{"compound": "In4BiSb3", "space_group": "I4mm", "method": "rVV10", "remark": "without LO-TO splitting", "highest-frequency Γ mode without LO–TO splitting [cm-1]": 135}
{"compound": "SnHgS2", "space_group": "P3m1", "system": "+1.5% uniaxial strain along [11-20], other dimensions held", "method": "GGA-PBEsol", "remark": "doubtful: it relaxed to a cell whose proportions differ from the given one's by over 8%; without LO-TO splitting", "highest-frequency Γ mode without LO–TO splitting [cm-1]": 337}
{"compound": "ZnAl2SnN4", "space_group": "I-42m", "method": "GGA-PBEsol", "low-frequency dielectric constant": 10.2}
{"compound": "In2Au2Ag", "space_group": "P-3m1", "method": "GGA-PBEsol", "mean density of states in a window of roughly ±0.2 eV centred on EF [states/eV per atom]": 0.262, "intraband plasma frequency ωp (isotropic average) [eV]": 6.237, "Drude plasma frequency for light polarized in the basal plane [eV]": 6.426, "c-axis Drude plasma frequency [eV]": 5.843, "bulk resistivity × MFP, directional mean [10⁻¹⁶ Ω m²]": 14.77, "in-plane ρλ product [10⁻¹⁶ Ω m²]": 13.93}